Calculations on MoSe6W2 [P-6m2, no. 187] with DD-RSH-CAM yield a computed energy band gap of 1.51 eV.
Calculations on Al3As5BIn [R3m, no. 160] with r²SCANh yield a computed energy band gap of 0.34 eV.
In experiments on unstrained AgInO2 (α, delafossite, R-3m), the band gap is 1.92 eV. With DFT-HSE06, we obtain for delafossite AgInO2 (shear strain of +1.12% between the [1-100] and [11-20] directions) a computed energy band gap of 1.63 eV.
Calculations on scheelite-type BaWO4 [I41/a] (started as I41/a) with r²SCAN50 yield a computed energy band gap of 9.51 eV.
Calculations on calcium dihydride [Fm-3m, no. 225] (CaF2-type starting structure) with PBE0 yield a computed energy band gap of 1.93 eV.
With rev-vdW-DF2, we obtain for platinum monocarbide [R-3m, no. 166] (lattice parameters set to PtB values) a computed energy band gap of 0.00 eV.
With DFT-HSE06, we obtain for S3SeSn2Sr2 [I4/mmm, no. 139] a computed energy band gap of 0.33 eV.
Calculations on AgAuIr4Y6 [I4/mmm, no. 139] with HSEsol yield a computed energy band gap of 0.00 eV.
With TASK, we obtain for CaInVF6 [P312] (+2% uniaxial strain along [0001]) a computed energy band gap of 0.00 eV.
Calculations on BaO6Ti2Y [P4/mmm, no. 123] with DFT-HSE06 yield a computed energy band gap of 0.00 eV.
Calculations on CdK2Si [Cmcm, no. 63] with DFT-r2SCAN yield a computed energy band gap of 0.24 eV.
With SCAN+rVV10, we obtain for Ge3Ni5Pd [Amm2, no. 38] a computed energy band gap of 0.00 eV.